r2SCAN+rVV10 run on partially I-substituted Si(100)-(2×1):H (one H per dimer atom, 5.1 H nm⁻² exchanged for I), 1.18 nm² cell (remark: from a provisional projection) finished: ⟨ICOHP⟩ of I–Si bonds, added I bound to 1 Si = -5.51 eV, mean iodine–silicon bond order (ICOBI) for added iodine bound to 1 Si = 0.97